r2SCAN gives the MgNiIn (100) surface (space group Pnma, #62) (17.0 Å thick layer) a mean density of states in a window of roughly ±0.2 eV centred on E_F of 0.536 states/eV per atom.
LDA predicts that chlorine at the sulfur position (Cl_S) (site 2 of 3) in Mo₃ReS₆Te₂ (space group Pmm2, #25) (with 16.7% chlorine) has a mean density of states in a window of roughly ±0.4 eV centred on E_F of 0.269 states/eV per atom.
r²SCAN+D3(BJ) predicts that bismuth at the silicon position (Bi_Si) (site 1 of 4) in TiSi₂C₃ (space group Cm, #8) (1/16 substitution) has a calculated largest energy gap near the Fermi level of 1.692 eV and a calculated energy gap between occupied and unoccupied states of 0.000 eV.
r²SCAN+SOC gives CaPdIn₅ (space group P4/mmm, #123) a mean density of states in a window of roughly ±0.4 eV centred on E_F of 0.330 states/eV per atom.
optB86b-vdW predicts that Zr₂Ta₄C₅Si (space group Pm, #6) has a mean density of states in a window of roughly ±0.4 eV centred on E_F of 0.314 states/eV per atom.
HSE06 gives FeTlO₃ (space group R-3, #148) (remark: not the ground state) a mean density of states in a window of roughly ±0.4 eV centred on E_F of 0.245 states/eV per atom, an electron spin polarization in an energy window around E_F of 30.54 % and a maximum local spin moment of 2.863 Bohr magnetons.
r2SCAN predicts that the RhCu₅ (10-10) surface (space group R32, #155) (5.1 Å thick layer) has a mean density of states in a window of roughly ±0.2 eV centred on E_F of 0.559 states/eV per atom.
r2SCAN predicts that vanadium at the cadmium position (site 1 of 3) in Mg₃Cd₃Se₂Te₄ (space group P3m1, #156) (1/9 substitution) has a net spin magnetisation per cell of 3.001 Bohr magnetons and a maximum local spin moment of 2.551 Bohr magnetons.
PBEsol+D3 gives the cubic Cs₂NaAlF₆ (110) surface (space group Fm-3m, #225) (12.1 Å thick layer) an IP of 6.75 eV.
vdW-DF-cx gives a neutral iridium-on-copper antisite defect (Ir_Cu) in Ti₂Ir₂NiCuGa₂ (space group P-4m2, #115) (32-atom simulation cell) a mean density of states in a window of roughly ±0.4 eV centred on E_F of 0.615 states/eV per atom.
r2SCAN gives a neutral missing zinc atom (V_Zn) in ScPtZn (space group Cmcm, #63) (36-atom simulation cell) a mean radial displacement of the defect's first coordination shell (positive outward) of -0.026 Å and a largest displacement magnitude among host-lattice atoms of 0.112 Å.
r2SCAN predicts that AgCuIn₂Se₄ (space group I-42m, #121) has a calculated energy gap between occupied and unoccupied states of 0.000 eV.